DFT results

[r2SCAN] Eu2Mg3H10 (No. 12): E above hull = 14 meV atom⁻¹, energy of cohesion = 2.62 eV per atom, calculated density = 3.89 g/cc